First-principles data

Within HSE06, L12 Pt3Sn in Pm-3m (+1% biaxial strain in the (111) plane, other dimensions held) is found to have a softest optical mode frequency at q = 0 (negative if unstable) of 86.62 cm-1. Ag₂Au₂SnPbO₄ in C2, no. 5 (+0.5% biaxial strain in the (001) plane) was studied in r2SCAN, where its softest optical mode frequency at q = 0 (negative if unstable) equals 25.80 cm-1. Within MACE-MPA-0 (machine-learned potential), Ti₄C₅ in I4/m, no. 87 (on the lattice of Ti4O5) is found to have a softest optical mode frequency at q = 0 (negative if unstable) of 266.2 cm-1. Within HSE06+D3(BJ), platinum diselenide in R-3m, no. 166 is found to have a softest optical mode frequency at q = 0 (negative if unstable) of 192.1 cm-1. titanium ditelluride in P6₃mc, no. 186 (+3% biaxial strain in the (0001) plane) was studied in HSE06+D3(BJ), where its softest optical mode frequency at q = 0 (negative if unstable) equals 30.05 cm-1. Within r2SCAN, Ta₄Nb₄NiPd₃ in I4mm, no. 107 (at 3 GPa) is found to have a softest optical mode frequency at q = 0 (negative if unstable) of 60.66 cm-1. Within r2SCAN, ferruccite (sodium fluoroborate) in Cmcm, no. 63 is found to have a softest optical mode frequency at q = 0 (negative if unstable) of 41.00 cm-1. IrPdO₄ in Cmmm, no. 65 (+0.75% biaxial strain in the (001) plane) was studied in HSE06, where its softest optical mode frequency at q = 0 (negative if unstable) equals 77.69 cm-1.